Calculated properties

ScZr3 (Pm-3m), on the lattice of CeZr3 | MACE-MPA-0 (machine-learned potential) | G_Hill 30.28 GPa | E_VRH 77.61 GPa | c11 79.09 GPa | c12 49.16 GPa | c44 48.38 GPa | Hill-averaged Poisson ratio 0.281
HgSTe2Zn2 (P3m1) | Stillinger-Weber (force field) | G_Hill 22.57 GPa | E_VRH 60.91 GPa | c11 103.6 GPa | c12 56.41 GPa | c13 47.65 GPa | c33 98.28 GPa
Cd2O4S (P2/c) | SevenNet-l3i5 (machine-learned potential) (remark: doubtful: it relaxed to a cell whose proportions differ from the given one's by over 8%) | G_Hill 8.19 GPa | E_VRH 21.96 GPa
BrHgI (P-4m2) | LDA (remark: doubtful: it relaxed to a cell whose proportions differ from the given one's by over 8%) | G_Hill 4.62 GPa | E_VRH 13.10 GPa | c11 43.49 GPa | c12 20.20 GPa | c13 26.28 GPa | c33 24.77 GPa
BrCl2K3 (I4/mmm) | PBEsol | G_Hill 9.27 GPa | E_VRH 23.58 GPa | c11 28.80 GPa | c12 17.00 GPa | c13 5.59 GPa
SeSn2Te (R-3m) | PET-OMat-S (machine-learned potential) | G_Hill 18.40 GPa | E_VRH 48.31 GPa | c11 69.09 GPa | c12 22.95 GPa | c13 38.14 GPa | c33 51.01 GPa
CuIr (Pm-3m) | PET-OMAD-S (machine-learned potential) | G_Hill 58.15 GPa | E_VRH 161.8 GPa | ΔE (vs. P-1 phase) -139.3 meV atom⁻¹ | Hill-averaged Poisson ratio 0.391
BGaP2 (P-4m2) | PBEsol | G_Hill 83.70 GPa | E_VRH 202.7 GPa | c11 233.0 GPa | c12 35.03 GPa | c13 72.58 GPa